At the DFT-PBEsol level, RuCuAl (space group I4mm) (remark: without LO-TO splitting) shows a highest phonon wavenumber at q = 0 (without LO–TO splitting) of 305 cm^-1.

According to r2SCAN+SOC, ZrW₂Si₂ (space group P4/mbm, tetragonal) has a mean atomic volume of 15.6 A^3/atom.

At the DFT-PBEsol level, FePt2Ni (space group P4/mmm) (+0.5% biaxial strain in the (001) plane) shows a density of states within about 0.2 eV of the Fermi energy of 0.884 states/eV per atom, an average vF of 3.250 10⁵ m/s, a spin polarisation near the Fermi level of -55.06 %, a largest atomic spin magnetic moment of 3.175 μB, a strain energy of 0.676 meV/atom and a mean in-plane stress σ∥ (positive = tensile) of 1.612 GPa.

At the RPA@PBEsol level, MoPdNi4 (space group F-43m) (remark: doubtful: it includes the strain energy of another functional's geometry) shows a heat of formation of -0.05 eV atom⁻¹.

At the DFT (r2SCAN) level, Na₂Li₂HfO₄ (space group C2/m, monoclinic) shows a mean κ_lat (T = 300 K) of 9.278 W m-1 K-1 and a lattice thermal conductivity (κxx + κyy + κzz)/3 at 300 K with one isotope per element of 9.324 W m-1 K-1.

At the DFT-PBEsol level, Au5AgGa (space group P4/mmm) shows a min. optical phonon freq. at Γ (imag. as negative) of 57.57 cm^-1, a phonon resistivity ρph perpendicular to c at T = 300 K of 6.701 micro-ohm cm, a phonon resistivity ρph parallel to c at T = 300 K of 7.517 micro-ohm cm, an EPC constant λ of 0.367 and a mean free path of electrons at 300 K of 15.02 nm.

According to DFT (r2SCAN), LiAgSe (space group Cmme) has a hole effective mass mh* harmonically averaged over directions of 0.492 m0.

According to DFT-PBEsol, ordered CdGe₀.₅Si₀.₅As₂ (space group I-4, tetragonal) has a C44 of 41.45 GPa, a largest normal-mode wavenumber at the simulation cell's Brillouin-zone center of 371.0 cm^-1, a νH of 0.293, a speed of sound (longitudinal, polycrystalline) of 4.424 km/s, a polycrystalline shear wave velocity of 2.392 km/s and a θD from elastic constants of 274.4 K.